Crystal	Space group	Method	Flatness of the equilibrium shape	Mean surface energy of the equilibrium shape [J/m²]	Formation energy of a 5 nm particle [eV per atom]	Sphericity of the equilibrium shape
HoAl3C3	P6_3/mmc	r2SCAN	1	2.18	-0.237	0.92